a BaC2(0 1 0) slab [C2/c, monoclinic] (t_film = 7.1 Å) was studied in optB88-vdW (remark: doubtful: the cells may differ in a second way, such as a distortion that only some of them made, so their differences needn't come from the stated change), where its calculated bandgap equals 1.92 eV.

Within DFT-PBEsol, HfPt3Pd4 [Immm] (remark: without LO-TO splitting) is found to have a top zone-centre optical mode of 205 1/cm.

Within r2SCAN+SOC, an AgW7(1 0 0) slab [Cmmm, orthorhombic] (t_film = 7.9 Å) is found to have an electronic density of states near the Fermi level (within about 0.2 eV) of 0.675 states/eV per atom.

The (100) surface of FePdNi4 [C2/m] (15.1 Å film) was studied in DFT-PBEsol, where its electronic density of states near the Fermi level (within about 0.2 eV) equals 1.046 states/eV per atom, its spin polarization near the Fermi level equals -68.55 % and its largest single-site spin moment (m_max) equals 2.856 Bohr magnetons.

a CsCl-type CuGd(1 1 0) slab (t_film = 9.7 Å) was studied in DFT-PBEsol, where its electronic density of states near the Fermi level (within about 0.2 eV) equals 1.127 states/eV per atom, its spin polarization near the Fermi level equals -15.83 % and its largest single-site spin moment (m_max) equals 7.022 Bohr magnetons.

Within rev-vdW-DF2, the neutral B_i defect in NbZr3HfN5 [R3m, rhombohedral] (30-atom simulation cell) is found to have an electronic density of states near the Fermi level (within about 0.4 eV) of 0.304 states/eV per atom.

Within DFT-HSE06, BaSr3In4P4 [I4mm] is found to have a ΔE_f of -0.77 eV/atom.

The Pd_Rh defect in L12 Rh3Ti (1 of 24 replaced) was studied in DFT-r2SCAN, where its cell parameter a equals 3.823 Å, its mean dopant-site bond length (CN = 12) equals 2.720 Å and its ΔV_atom/V_atom equals 0.205 %.

The (001) surface of Zr3NbN3 [Cmcm] (6.9 Å film) was studied in PET-OMat-S (machine-learned potential), where its γ_surf equals 1.43 J m⁻².

Within DFT (LDA), a neutral Co vacancy in LaCo2B2 [I4/mmm] (25-atom cell) is found to have an electronic density of states near the Fermi level (within about 0.4 eV) of 0.525 states/eV per atom.

The (010) surface of BaCuBiSe3 [P21/m] (4.2 Å film) was studied in HSEsol, where its calculated minimum direct energy gap equals 2.297 eV.

The (110) surface of HfIrCoAl [F-43m] (8.7 Å film) was studied in DFT-PBEsol, where its electronic density of states near the Fermi level (within about 0.2 eV) equals 0.605 states/eV per atom and its largest single-site spin moment (m_max) equals 0.000 Bohr magnetons.

The neutral V_Mn defect (next to 4 As and 4 Mn) in FeMn2As [F-43m, cubic] (32-atom cell, μ_i = μ_i(pure element)) was studied in mBEEF (remark: doubtful: it includes the strain energy of another functional's geometry), where its ΔE_f equals 4.51 eV.

Within HSEsol, an Al2GaIn2Sb5(1 0 0) slab [I-4m2, tetragonal] (t_film = 4.5 Å) is found to have a calculated bandgap of 1.43 eV.

Sr2SiGeH12 [R-3m] was studied in PET-OMAD-S (machine-learned potential), where its C44 equals 12.02 GPa, its highest Γ-point phonon frequency of the simulation cell equals 1790 1/cm, its Poisson's ratio (Hill) equals 0.272, its polycrystalline longitudinal elastic wave velocity v_l equals 4.918 km s⁻¹, its aggregate shear-wave velocity V_S equals 2.752 km s⁻¹ and its Debye temperature from elastic constants equals 426.7 K.

The (010) surface of ZrSSe [Pnma] (3.8 Å film) was studied in DFT-PBEsol, where its electron affinity χ equals 4.67 eV.